Calculated properties

crystal & space group & case & theory & remark & result & experiment \\
\hline
C$_2$SiTi & P3m1 & Fe atom occupying a Si lattice site (site 4 of 4), site fraction 1/12 & GGA-PBE & doubtful: the moment doesn't fit the electron count, so bands are partly filled on this k-mesh & total spin moment per cell 2.375 Bohr magnetons; maximum spin magnetic moment on a single atom 1.558 Bohr magnetons & - \\
ordered GeS$_{0.5}$Se$_{0.5}$ & - & Sb atom occupying a S lattice site (site 1 of 2) in a sheet, Sb doping level: 12.5% & GGA-PBE & doubtful & total spin moment per cell 0.500 Bohr magnetons; maximum spin magnetic moment on a single atom 0.057 Bohr magnetons & - \\
RhNiAl2 & P4/mmm & (110) surface, 4.2 Å film & GGA-PBE & - & workfunction 4.77 eV & - \\
H$_4$Li$_4$Rh & I4/m & neutral missing Rh atom, supercell size: 36 atoms & GGA-PBEsol & - & average outward displacement of the defect's nearest neighbors 0.407 Å; largest atomic shift in the host crystal 0.410 Å & - \\
CsCl-type CaHg & Pm-3m & Ga substituting for Hg, 1 in 16 & r²SCAN & - & cell length a 3.754 Å; mean distance between the dopant and its 8 nearest neighbours 3.222 Å; volume change per atom -0.409 % & - \\
CoSiV (110) & F$\bar{4}$3m & 3.8 Å thick & GGA-PBE & - & average nearest-neighbour interatomic distance 2.198 Å; geometric slab thickness excluding atomic radii 1.935 Å; smallest interatomic separation 2.134 Å & - \\
F$_8$Pb$_3$Sn & Pm$\bar{3}$m & - & WC & doubtful: it includes the strain energy of another functional's geometry & formation energy referenced to the Fm$\bar{3}$m phases of PbF$_2$ and SnF$_2$ 0.414 meV per atom & - \\
GeO$_4$Sn$_2$Zn & Pm & - & r2SCAN+rVV10 & - & average spacing between adjacent layers 4.647 Å & - \\
ordered HgS$_{0.5}$Te$_{0.5}$ & R3m & P atom occupying a S lattice site, site fraction 1/7 & MACE-MPA-0 (machine-learned potential) & - & substitution energy 0.63 eV & - \\
Al$_6$As$_2$GeInP$_6$ & P1 & intermediate defect pair & PBE0 & doubtful & total spin moment per cell 0.002 Bohr magnetons & - \\
MnGe & P213 & (001) surface, 6.9 Å film & LDA & - & surface energy σ 1.91 J/m² & - \\
Sc2PBrCl2 & P4/mmm & - & PET-MAD-S 1.6 (machine-learned potential) & - & second-order elastic constant C$_{44}$ 24.70 GPa; highest Γ-point phonon frequency of the simulation cell 258.1 cm^-1; formation energy referenced to the P4/mmm phases of Sc$_2$PBr$_3$ and Sc$_2$PCl$_3$ 27.39 meV per atom & - \\
ordered Ga$_{0.5}$Al$_{0.5}$P (11$\bar{2}$0) & P3m1 & 7.7 Å thick & r²SCAN & - & electron affinity χ 3.73 eV & - \\
GeN$_4$Si$_2$ & Pm & neutral missing N atom (site 4 of 8), supercell size: 28 atoms & GGA-PBEsol & doubtful & total spin moment per cell 0.457 Bohr magnetons; maximum spin magnetic moment on a single atom 0.066 Bohr magnetons & - \\
ordered Si$_{0.625}$Ge$_{0.375}$ & P1 & - & PET-OMAD-S (machine-learned potential) & - & formation enthalpy 0.12 eV/atom & - \\
MnP-type NiSi & Pnma & - & GGA-PBE & doubtful: it includes the strain energy of another functional's geometry & formation enthalpy -0.47 eV/atom & formation enthalpy = -89.6 kJ/mol, or -0.464 eV/atom (298 K) \\